DFT results

r2SCAN+rVV10 gives Pb-doped BaTiO3 perovskite (4 Pb replacing Ba per 8 f.u.) (one quasi-random cell, stress-free, space group P42mc, pseudocubic axes a ≤ b ≤ c) (remark: not checked against measurements) a unit-cell dimension a of 3.929 angstrom, a lattice constant b of 3.929 angstrom, a length of lattice vector c of 4.118 angstrom, a formula unit volume Vfu of 63.55 Å^3 and an average inter-octahedral bond angle at the shared anions of 170.3 deg.
LDA predicts that sphalerite-structure AlN:(Sr,Si) with 12.5 at.% Sr and 12.5 at.% Si relative to all cations (stress-free, one quasi-random Al36Sr6Si6N48 cell) (remark: not checked against measurements) has an a-axis length of 4.447 angstrom.
PBEsol predicts that zinc blende GaN with Li on 8.33% of the cation sites and P on 8.33% of the cation sites (stress-free, one quasi-random Ga40Li4P4N48 cell) (remark: not checked against measurements) has an a-axis length of 4.462 angstrom.
r2SCAN+rVV10 gives planar-constrained hexagonal h-Al0.67Sc0.33N with 8.33% of the cations replaced by Ca and 8.33% by Ti (stress-free, one quasi-random Al24Sc16Ti4Ca4N48 cell) (remark: not checked against measurements) an a-axis length of 3.501 angstrom and a unit-cell dimension along the c axis of 4.358 angstrom.
r2SCAN predicts that polar orthorhombic (Pca21) HfO2 with Ba on 6.25% of the cation sites and compensating vacancies on 3.12% of the O sites ((111) film at -2% biaxial strain, one quasi-random Hf30Ba2O62 cell) (remark: not checked against measurements) has an a-axis length of 5.257 angstrom, a b of 4.994 angstrom and a unit-cell dimension along the c axis of 5.090 angstrom.
r2SCAN+rVV10 gives perovskite SrZrO3 with 1 N for O and 1 F for O in 8 formula units (lowest arrangement found, stress-free, space group P1, pseudocubic axes a ≤ b ≤ c) (remark: not checked against measurements) a unit-cell dimension a of 4.091 angstrom, a lattice constant b of 4.097 angstrom, a length of lattice vector c of 4.137 angstrom, a formula unit volume Vfu of 69.33 Å^3, an average inter-octahedral bond angle at the shared anions of 155.3 deg and a maximum deviation from 90° of the angles between lattice vectors of 0.4 deg.
PBEsol predicts that GaN in the NaCl (B1) structure containing 25% chromium on the metal sites (stress-free, one quasi-random Ga36Cr12N48 cell) (remark: not checked against measurements; an electronic state is unsure) has an a-axis length of 4.204 angstrom.
r2SCAN+rVV10 gives planar-constrained hexagonal h-ZnO with 4.17% of the cations replaced by Li and 4.17% by B (stress-free, one quasi-random Zn44Li2B2O48 cell) (remark: not checked against measurements) an a-axis length of 3.352 angstrom and a unit-cell dimension along the c axis of 4.537 angstrom.
PBEsol predicts that perovskite-phase CaTiO3 with 2 gadolinium substituted for calcium and 1 calcium vacancy for every 8 formula units (lowest arrangement found, stress-free, space group Pm, pseudocubic axes a ≤ b ≤ c) (remark: not checked against measurements) has a unit-cell dimension a of 3.795 angstrom, a lattice constant b of 3.799 angstrom, a length of lattice vector c of 3.817 angstrom and a formula unit volume Vfu of 55.02 Å^3.
r2SCAN+rVV10 gives perovskite SrZrO3 with 1 Al for Zr and 1 Nb for Zr in 8 formula units (lowest arrangement found, stress-free, space group P-1, pseudocubic axes a ≤ b ≤ c) (remark: not checked against measurements) a unit-cell dimension a of 4.046 angstrom, a lattice constant b of 4.047 angstrom, a length of lattice vector c of 4.055 angstrom, a formula unit volume Vfu of 66.40 Å^3, an average inter-octahedral bond angle at the shared anions of 160.8 deg and a maximum deviation from 90° of the angles between lattice vectors of 0.1 deg.
PBEsol predicts that layered hexagonal (held flat) ZnO with Mn on 4.17% of the cation sites (stress-free, one quasi-random Zn46Mn2O48 cell) (remark: not checked against measurements) has an a-axis length of 3.416 angstrom and a unit-cell dimension along the c axis of 4.487 angstrom.
r2SCAN+rVV10 predicts that planar-constrained hexagonal h-ZnO with 16.7% of the cations replaced by Li and 16.7% by In (stress-free, one quasi-random Zn32Li8In8O48 cell) (remark: not checked against measurements) has an a-axis length of 3.468 angstrom and a unit-cell dimension along the c axis of 4.455 angstrom.
r2SCAN+rVV10 predicts that planar-constrained hexagonal h-AlN with 16.7% of the cations replaced by Mg and 16.7% by Ti (clamped to the wurtzite phase's (0001) plane at -1% biaxial strain, one quasi-random Al32Mg8Ti8N48 cell) (remark: not checked against measurements) has an a-axis length of 3.154 angstrom and a unit-cell dimension along the c axis of 4.454 angstrom.
PBEsol gives sphalerite-structure GaN:(Mg,Sn) with 25 at.% Mg and 25 at.% Sn relative to all cations (stress-free, one quasi-random Ga24Mg12Sn12N48 cell) (remark: not checked against measurements) an a-axis length of 4.659 angstrom.
LDA predicts that (Zn, Sn)-codoped GaN in the rocksalt structure (16.7% and 16.7% of cation sites, respectively) (stress-free, one quasi-random Ga32Zn8Sn8N48 cell) (remark: not checked against measurements) has an a-axis length of 4.280 angstrom.
PBEsol predicts that layered hexagonal (held flat) GaN with Zn on 16.7% of the cation sites and Zr on 16.7% of the cation sites (clamped to the wurtzite phase's (0001) plane at 0% biaxial strain, one quasi-random Ga32Zn8Zr8N48 cell) (remark: not checked against measurements) has an a-axis length of 3.268 angstrom and a unit-cell dimension along the c axis of 5.015 angstrom.